Computed values

Compound	Space group	Theory	Electronic DOS in a window of about ±0.2 eV centered on the Fermi energy [states/eV per atom]	Electron spin polarization in an energy window around E_F [%]	Maximum site-projected spin moment [Bohr magnetons]
Na2CoNiO4	P-3m1	PBEsol	0.379	78.46	0.734